A (010) slab of monoclinic FeCoPt2 [Cm] (thickness t = 5.4 Å) was studied in vdW-DF-cx (remark: doubtful: it includes the strain energy of another functional's geometry), where its surface energy per unit area equals 2.70 J/m^2.

Within PBEsol, the (010) surface of Ba2In [Pnma] (8.8 Å film) is found to have a surface energy per unit area of 0.49 J/m^2.

Within MACE-MPA-0 (machine-learned potential), a (110) slab of cubic TiFeIrGa [F-43m] (thickness t = 4.2 Å) is found to have a surface energy per unit area of 1.85 J/m^2.

Within r²SCAN, a (110) slab of monoclinic Pd2Cu2Sn [C2/m] (thickness t = 10.1 Å) is found to have a surface energy per unit area of 1.47 J/m^2.

Within HSE06, a (11-20) slab of rhombohedral barium fluorotitanate [R-3m] (thickness t = 7.4 Å) is found to have a surface energy per unit area of 0.16 J/m^2.

A (001) slab of monoclinic FeIr2Ni8 [C2/m] (thickness t = 10.9 Å) was studied in PET-OMat-S (machine-learned potential), where its surface energy per unit area equals 2.71 J/m^2.

The (100) surface of CdHg2Zn2Te5 [I-4m2] (6.7 Å film) was studied in HSE06, where its surface energy per unit area equals 0.22 J/m^2.

A (010) slab of monoclinic ordered InAs0.25Sb0.75 [C2/m] (thickness t = 10.4 Å) was studied in r2SCAN+D3(BJ)-ATM (remark: doubtful: it includes the strain energy of another functional's geometry), where its surface energy per unit area equals 0.59 J/m^2.

Within HSE06, a (100) slab of tetragonal SrRh2Zn2 [I4/mmm] (thickness t = 4.3 Å) (remark: doubtful: it includes the strain energy of another functional's geometry) is found to have a surface energy per unit area of 1.06 J/m^2.

Within MACE-MPA-0 (machine-learned potential), a (11-20) slab of rhombohedral ZnSnSbBi [R3m] (thickness t = 9.1 Å) is found to have a surface energy per unit area of 0.28 J/m^2.

A (10-10) slab of rhombohedral La2Sc [R32] (thickness t = 5.3 Å) was studied in r2SCAN+SOC (remark: doubtful: it includes the strain energy of another functional's geometry), where its surface energy per unit area equals 0.86 J/m^2.

Within r2SCAN+D3(BJ), the (001) surface of Ca2W2N5 [C2/m] (22.8 Å film) is found to have a surface energy per unit area of 0.98 J/m^2.

Within PET-OMat-S (machine-learned potential), a (110) slab of tetragonal NbW2Si6 [I4/mmm] (thickness t = 9.1 Å) is found to have a surface energy per unit area of 1.97 J/m^2.

A (010) slab of monoclinic LaRuSi2 [P2_1/m] (thickness t = 6.1 Å) was studied in HISS+SOC (remark: doubtful: it includes the strain energy of another functional's geometry), where its surface energy per unit area equals 1.62 J/m^2.

A (11-20) slab of rhombohedral ordered Cd0.5Zn0.5Se0.75Te0.25 [R3m] (thickness t = 4.2 Å) was studied in SevenNet-0 (machine-learned potential), where its surface energy per unit area equals 0.19 J/m^2.

Within HSE12, the (100) surface of In2AlAs3 [C2] (18.9 Å film) (remark: doubtful: it includes the strain energy of another functional's geometry) is found to have a surface energy per unit area of 0.67 J/m^2.